Computed values

[HSE] 2H-WS2 (P63/mmc), N_S–Re_W center: μ_spin(q = 0) = 0 Bohr magnetons
[HSE] wurtzite AlN (P63mc), O on N's site next to Ti on Al's site: μ_spin(q = +2) = 0 Bohr magnetons, μ_spin(q = +1) = 1 Bohr magnetons, μ_spin(q = 0) = 2 Bohr magnetons, μ_spin(q = -1) = 3 Bohr magnetons
[HSE] c-Si, As_Si–Ni_i center (remark: As_Si–Ni_i(0) is lower with its parts further apart): μ_spin(q = 0) = 1 Bohr magnetons
[HSE] α-Al2O3 (R-3c), Ge_Al–Mg_Al center: μ_spin(q = +1) = 1 Bohr magnetons, μ_spin(q = 0) = 0 Bohr magnetons, μ_spin(q = -2) = 0 Bohr magnetons
[HSE] tetragonal GeO2, F_O–V_Ge center (remark: the host may rearrange around F_O–v_Ge(0); F_O–v_Ge can rearrange into a lower defect): μ_spin(q = 0) = 1 Bohr magnetons
[HSE] Cu2O (Pn-3m), Na on Cu's site next to interstitial H (remark: Na_Cu–H_i(-1) is lower with its parts further apart): μ_spin(q = -1) = 0 Bohr magnetons
[HSE] zinc-blende SiGe (F-43m), C on Si's site next to a vacancy of Ge, an ordered alloy (remark: C_Si–v_Ge(-1) can rearrange into a lower defect): μ_spin(q = -1) = 1 Bohr magnetons
[HSE] β-Ga2O3, Ge_Ga–S_O center (remark: Ge_Ga–S_O(+5) may not be converged; the host may rearrange around Ge_Ga–S_O(+5)): μ_spin(q = +5) = 0 Bohr magnetons
[HSE] 4H-SiC, H_i–H_i center: μ_spin(q = +2) = 0 Bohr magnetons, μ_spin(q = 0) = 0 Bohr magnetons, μ_spin(q = -2) = 0 Bohr magnetons
[HSE] monoclinic ZrO2 (P21/c), N_O–F_i center (remark: N_O–F_i(+6) can rearrange into a lower defect; the host may rearrange around N_O–F_i(+6); N_O–F_i(+6) may not be converged; N_O–F_i can rearrange into a lower defect): μ_spin(q = +6) = 0 Bohr magnetons
[HSE] wurtzite GaN (P63mc), Sc_Ga–Ga_i center (remark: Sc_Ga–Ga_i(+1) has rearranged away from the named sites): μ_spin(q = +1) = 0 Bohr magnetons
[HSE] HfO2 (Pca21), Al on Hf's site (remark: the host may rearrange around Al_Hf(+1)): μ_spin(q = +1) = 2 Bohr magnetons
[HSE] alpha-quartz SiO2, C_Si–K_i center: μ_spin(q = +2) = 1 Bohr magnetons, μ_spin(q = +1) = 0 Bohr magnetons, μ_spin(q = 0) = 1 Bohr magnetons
[HSE] CuAu-I ordered InGaAs2 (P-4m2), Zn on Ga's site next to a vacancy of Ga, an ordered alloy (remark: Zn_Ga–v_Ga(-2) is lower with its parts further apart; the host may rearrange around Zn_Ga–v_Ga(-2); Zn_Ga–v_Ga can rearrange into a lower defect): μ_spin(q = -2) = 0 Bohr magnetons
[HSE] hafnon (HfSiO4), N_O–P_Si center (remark: N_O–P_Si(-4) has rearranged away from the named sites; some electrons of N_O–P_Si(-4) may be the host's own): μ_spin(q = -4) = 0 Bohr magnetons
[HSE] monoclinic hafnium zirconium oxide HfZrO4 (Pc), Ga_Hf–La_Hf center, alloy with ordered site occupancy: μ_spin(q = -2) = 0 Bohr magnetons
[HSE] monoclinic indium gallium zinc oxide InGaZnO4 (P2/m), Sn_In–W_In center, alloy with ordered site occupancy: μ_spin(q = +3) = 1 Bohr magnetons, μ_spin(q = +2) = 2 Bohr magnetons
[HSE] 2H-WSe2 (P63/mmc), P on Se's site next to a vacancy of W (remark: P_Se–v_W(0) can rearrange into a lower defect; P_Se–v_W can rearrange into a lower defect; another spin is within 0.1 eV): μ_spin(q = 0) = 1 Bohr magnetons
[HSE] cubic diamond (C), V_C: μ_spin(q = +2) = 0 Bohr magnetons, μ_spin(q = +1) = 1 Bohr magnetons, μ_spin(q = -1) = 3 Bohr magnetons, μ_spin(q = -2) = 2 Bohr magnetons
[HSE] hexagonal BN, Al_B–V_B center (remark: another spin is within 0.1 eV): μ_spin(q = -1) = 0 Bohr magnetons
[HSE] hexagonal La2O3, C_O (remark: the host may rearrange around C_O(+4)): μ_spin(q = +4) = 0 Bohr magnetons
[HSE] c-In2O3, N_O–Ti_In center: μ_spin(q = +3) = 1 Bohr magnetons, μ_spin(q = +2) = 0 Bohr magnetons, μ_spin(q = 0) = 0 Bohr magnetons